DFT results

At the DD-PBE0 on HSE06 geometries level, a defect pair of a substitutional Si impurity at the La site and interstitial H in A-La2O3 (charge +1, spin 1/2, about C1 symmetry, nucleus: La with 7 O at 2.32 to 2.86 Å, 3.79 Å from the atom with the most spin) (remark: this charge is never the stable one; probably depends on the cell's size) shows a net spin on the atom (in its Voronoi cell) of 0.122 electrons.
At the DD-RSH-CAM level, Mn on Al's site in InAlP2 (space group P-4m2) (remark: this method missed its lab check on levels) shows an emission width at 300 K (electron capture at charge 0) of 0.21 eV.